Computed values

compound & space group & method & remark & enthalpy of mixing ΔH$_{mix}$ with respect to pure Fm-3m lead and Fm-3m aluminum [meV atom⁻¹] \\
\hline
Al3Pb & Pm-3m & EAM (force field) & doubtful: the cell and its end members may not have kept one structure & 225.1 \\